First-principles data

MgH2F4 in P21/c by r2SCAN => electronic part of the relative permittivity (ε_el) 1.89
Se8IBr in P1 by r2SCAN => electronic part of the relative permittivity (ε_el) 7.96
Be3O2F2 in Cmc21 by r2SCAN => electronic part of the relative permittivity (ε_el) 2.36
mercury(II) sulfide in Pnma, orthorhombic by r2SCAN => electronic part of the relative permittivity (ε_el) 7.05; vs experimental value: HgS (β, cubic, F-43m): electronic permittivity = 11.3
K₂SrO₄ in Ibam, orthorhombic by r2SCAN => electronic part of the relative permittivity (ε_el) 2.63, min. optical phonon freq. (Γ point) 48 cm⁻¹, highest Γ-point phonon frequency including LO–TO splitting 834 cm⁻¹